Calculated properties

PBEsol gives CaCsP [P4/nmm] (8 GPa) (remark: without LO-TO splitting) a highest phonon wavenumber at q = 0 (without LO–TO splitting) of 314 1/cm.

PET-MAD-S 1.6 (machine-learned potential) gives Ag₂CuAu₃ [C2/m] (ε = +3% along [010], all other strain components zero) (remark: without LO-TO splitting) a highest phonon wavenumber at q = 0 (without LO–TO splitting) of 154 1/cm.

PET-MAD-S 1.6 (machine-learned potential) gives ordered InP₀.₆As₀.₂Sb₀.₂ [Cm] (remark: without LO-TO splitting) a highest phonon wavenumber at q = 0 (without LO–TO splitting) of 321 1/cm.

PBEsol predicts that PdNiF6 [R-3] (+1.5% shear strain between [0001] and [11-20]) (remark: without LO-TO splitting) has a highest phonon wavenumber at q = 0 (without LO–TO splitting) of 560 1/cm.

r2SCAN predicts that Pd₂RaBaO₆ [P3m1] (remark: without LO-TO splitting) has a highest phonon wavenumber at q = 0 (without LO–TO splitting) of 601 1/cm.

r²SCAN+D3(BJ)-ATM predicts that ordered Ba₀.₅Sr₀.₅CaLa₂O₅ [I422] (remark: without LO-TO splitting) has a highest phonon wavenumber at q = 0 (without LO–TO splitting) of 621 1/cm.

PBEsol gives GeZr₃C₃Sn [Amm2] (remark: without LO-TO splitting) a highest phonon wavenumber at q = 0 (without LO–TO splitting) of 573 1/cm.

rVV10 gives AgBrCl [P21/m] (remark: without LO-TO splitting) a highest phonon wavenumber at q = 0 (without LO–TO splitting) of 225 1/cm.

LDA gives Cd₂CaAs₂ [P3̄m1] (remark: without LO-TO splitting) a highest phonon wavenumber at q = 0 (without LO–TO splitting) of 192 1/cm.

r2SCAN predicts that B₅N₂As₂Sb [R3m] (remark: without LO-TO splitting) has a highest phonon wavenumber at q = 0 (without LO–TO splitting) of 974 1/cm.

r2SCAN gives Ag₃Zr₂ [I4/mmm] (remark: without LO-TO splitting) a highest phonon wavenumber at q = 0 (without LO–TO splitting) of 175 1/cm.

HSE06 gives Pt3Al [Pm-3m] (-0.75% uniaxial strain along [111]) (remark: without LO-TO splitting) a highest phonon wavenumber at q = 0 (without LO–TO splitting) of 221 1/cm.

r2SCAN predicts that In₅AlAs₃Bi₃ [P3m1] (-3% axial strain in the [112̄0] direction) (remark: doubtful: differences from other cells or methods may come from unequal k-meshes, smearings or other settings; without LO-TO splitting) has a highest phonon wavenumber at q = 0 (without LO–TO splitting) of 344 1/cm.

PBEsol predicts that Zn₂CdBe₂S₅ [R3m] (+3% biaxial strain parallel to (112̄0)) (remark: without LO-TO splitting) has a highest phonon wavenumber at q = 0 (without LO–TO splitting) of 594 1/cm.

r2SCAN predicts that W₃Te₄ [P6₃/m] (-3% axial strain in the [11̄00] direction) (remark: without LO-TO splitting) has a highest phonon wavenumber at q = 0 (without LO–TO splitting) of 209 1/cm.

PBEsol gives ordered Mg₀.₄Zn₀.₆S₀.₂Te₀.₈ [R3m] (+1% biaxial strain parallel to (112̄0)) (remark: without LO-TO splitting) a highest phonon wavenumber at q = 0 (without LO–TO splitting) of 348 1/cm.